DFT results

1. Zr3TiN4 [Pm-3m]: r2SCAN mean Bader basin volume (Zr) 11.1 Å³, mean Bader basin volume (Ti) 9.1 Å³, mean Bader basin volume (N) 12.5 Å³
2. Cs$_{4}$MnSbCl$_{12}$ [P4/mmm]: r2SCAN+U+rVV10 mean Bader basin volume (Cs) 35.3 Å³, mean Bader basin volume (Mn) 9.5 Å³, mean Bader basin volume (Sb) 12.4 Å³, mean Bader basin volume (Cl) 30.7 Å³
3. La$_{6}$Ir$_{4}$Pd [I$\bar{4}$2m]: r2SCAN mean Bader basin volume (La) 23.0 Å³, mean Bader basin volume (Ir) 30.7 Å³, mean Bader basin volume (Pd) 22.2 Å³
4. Cu2AgAu4 [Pbam]: r2SCAN mean Bader basin volume (Cu) 11.2 Å³, mean Bader basin volume (Ag) 16.5 Å³, mean Bader basin volume (Au) 19.3 Å³
5. SrMg$_{4}$Ga$_{2}$ [Cmmm]: r2SCAN mean Bader basin volume (Sr) 21.0 Å³, mean Bader basin volume (Mg) 15.0 Å³, mean Bader basin volume (Ga) 42.6 Å³
6. Tl$_{2}$CdMnCl$_{6}$ [R$\bar{3}$]: r2SCAN+U+rVV10 mean Bader basin volume (Tl) 31.0 Å³, mean Bader basin volume (Cd) 15.3 Å³, mean Bader basin volume (Mn) 10.9 Å³, mean Bader basin volume (Cl) 28.2 Å³
7. CaMgAg$_{2}$Sb$_{2}$ [Pm]: r2SCAN mean Bader basin volume (Ca) 14.2 Å³, mean Bader basin volume (Mg) 7.3 Å³, mean Bader basin volume (Ag) 25.4 Å³, mean Bader basin volume (Sb) 37.8 Å³
8. intermetallic LaScCu2Ga2 [P-3m1]: r2SCAN mean Bader basin volume (La) 24.1 Å³, mean Bader basin volume (Sc) 11.0 Å³, mean Bader basin volume (Cu) 18.8 Å³, mean Bader basin volume (Ga) 21.5 Å³
9. FeAs$_{2}$O$_{6}$ [C2/m]: r2SCAN+U mean Bader basin volume (Fe) 9.9 Å³, mean Bader basin volume (As) 5.8 Å³, mean Bader basin volume (O) 11.7 Å³
10. ScTa$_{6}$Sn$_{6}$ [P6/mmm]: r2SCAN mean Bader basin volume (Sc) 13.1 Å³, mean Bader basin volume (Ta) 17.8 Å³, mean Bader basin volume (Sn) 25.3 Å³
11. La$_{5}$IrGe$_{2}$N [Cmc2$_{1}$]: r2SCAN mean Bader basin volume (La) 23.5 Å³, mean Bader basin volume (Ir) 33.4 Å³, mean Bader basin volume (Ge) 32.6 Å³, mean Bader basin volume (N) 16.1 Å³
12. Sr2ZnAl [Amm2]: r2SCAN mean Bader basin volume (Sr) 24.7 Å³, mean Bader basin volume (Zn) 41.5 Å³, mean Bader basin volume (Al) 38.7 Å³
13. TlBi$_{3}$O$_{4}$I$_{2}$ [Amm2]: r2SCAN mean Bader basin volume (Tl) 27.7 Å³, mean Bader basin volume (Bi) 21.5 Å³, mean Bader basin volume (O) 14.1 Å³, mean Bader basin volume (I) 42.5 Å³
14. LaCoSn$_{2}$ [Pnma]: r2SCAN mean Bader basin volume (La) 23.9 Å³, mean Bader basin volume (Co) 16.8 Å³, mean Bader basin volume (Sn) 28.4 Å³
15. Y2Ti4O11 [C2/c]: r2SCAN mean Bader basin volume (Y) 12.4 Å³, mean Bader basin volume (Ti) 7.0 Å³, mean Bader basin volume (O) 13.2 Å³
16. K$_{4}$PbO$_{4}$ [P$\bar{1}$]: r2SCAN mean Bader basin volume (K) 20.9 Å³, mean Bader basin volume (Pb) 20.4 Å³, mean Bader basin volume (O) 20.0 Å³
17. Na$_{2}$PbO$_{2}$ [Pbcn]: r2SCAN mean Bader basin volume (Na) 9.0 Å³, mean Bader basin volume (Pb) 31.8 Å³, mean Bader basin volume (O) 18.2 Å³
18. NbC [P63/mmc]: r2SCAN mean Bader basin volume (Nb) 11.0 Å³, mean Bader basin volume (C) 11.5 Å³
19. Sc$_{4}$ZrNi$_{2}$Bi [I4/mcm]: r2SCAN mean Bader basin volume (Sc) 14.2 Å³, mean Bader basin volume (Zr) 17.9 Å³, mean Bader basin volume (Ni) 24.4 Å³, mean Bader basin volume (Bi) 40.7 Å³
20. BaZn$_{2}$V$_{2}$O$_{8}$ [R$\bar{3}$]: r2SCAN mean Bader basin volume (Ba) 24.0 Å³, mean Bader basin volume (Zn) 8.4 Å³, mean Bader basin volume (V) 7.4 Å³, mean Bader basin volume (O) 13.9 Å³
21. RbYSnTe$_{3}$ [P2$_{1}$/m]: r2SCAN+rVV10 mean Bader basin volume (Rb) 29.8 Å³, mean Bader basin volume (Y) 16.4 Å³, mean Bader basin volume (Sn) 27.4 Å³, mean Bader basin volume (Te) 49.3 Å³
22. MgPtAl [P$\bar{6}$2m]: r2SCAN mean Bader basin volume (Mg) 5.9 Å³, mean Bader basin volume (Pt) 36.9 Å³, mean Bader basin volume (Al) 7.5 Å³
23. Sc$_{5}$Co$_{4}$Rh [P4/mmm]: r2SCAN mean Bader basin volume (Sc) 10.6 Å³, mean Bader basin volume (Co) 20.2 Å³, mean Bader basin volume (Rh) 23.1 Å³
24. PdPt$_{3}$Cu$_{2}$ [P$\bar{3}$m1]: r2SCAN mean Bader basin volume (Pd) 14.3 Å³, mean Bader basin volume (Pt) 16.3 Å³, mean Bader basin volume (Cu) 10.8 Å³